formula, symmetry, system, theory, mean atomic volume [Å3/atom]
Ga2Al5P4Sb3, R3m, +4.5% biaxial strain in the (11-20) plane, PBEsol, 25.4
Cu2Sc2C, R-3m, -, PET-OMat-S (machine-learned potential), 15.6
ordered NbAs0.25P0.75, C2, ε_biax = -1.5% in the (001) plane, r²SCAN, 16.0
In3ZnBa, I-4m2, -, LDA, 26.0